At the r2SCAN level, LaInCu2O4 (P2/m) (remark: doubtful: the cell and its end members may not have kept one structure) shows a mixing energy relative to LaCuO2 and InCuO2 in the R-3m structure of 68.85 meV/atom.